GGA-PBEsol gives the (110) surface of La3PTe2 (space group I4/mmm) (6.3 Å film) a mean nearest-neighbour distance of 2.970 Å, a slab thickness between the outermost nuclei of 3.694 Å and a minimum atomic pair distance r_min of 2.833 Å. GGA-PBE predicts that a (001) slab of rocksalt niobium monocarbide (space group Fm3̄m, #225) (13.4 Å film) has a mean nearest-neighbour distance of 2.185 Å, a slab thickness between the outermost nuclei of 11.31 Å and a minimum atomic pair distance r_min of 2.077 Å. PBE+D3(BJ) predicts that a 2D form of BiSbSeTe₂ (space group R3m, #160) (3 layers) has a mean nearest-neighbour distance of 3.014 Å, a thickness between the outermost atoms of 26.91 Å and a mean spacing of neighbouring layers of 9.883 Å. GGA-PBE gives a (010) slab of Ti₅C₂N₃ (space group Immm, #71) (6.4 Å film) a mean nearest-neighbour distance of 2.081 Å, a slab thickness between the outermost nuclei of 4.406 Å and a minimum atomic pair distance r_min of 1.990 Å. GGA-PBEsol gives a (001) slab of AuSn₂ (space group I4/mmm, #139) (12.9 Å film) a mean nearest-neighbour distance of 2.971 Å, a slab thickness between the outermost nuclei of 10.25 Å and a minimum atomic pair distance r_min of 2.955 Å. GGA-PBEsol predicts that a (110) slab of fcc cesium (16.1 Å film) has a mean nearest-neighbour distance of 5.309 Å, a slab thickness between the outermost nuclei of 13.27 Å and a minimum atomic pair distance r_min of 5.297 Å. GGA-PBEsol gives the (110) surface of Th3B2C3 (space group P2/m) (5.2 Å film) a mean nearest-neighbour distance of 1.970 Å, a slab thickness between the outermost nuclei of 3.087 Å and a minimum atomic pair distance r_min of 1.487 Å. rev-vdW-DF2 predicts that a 2D form of In₂ClBr (space group Amm2, #38) (2 layers) has a mean nearest-neighbour distance of 2.941 Å, a thickness between the outermost atoms of 9.620 Å and a mean spacing of neighbouring layers of 6.135 Å.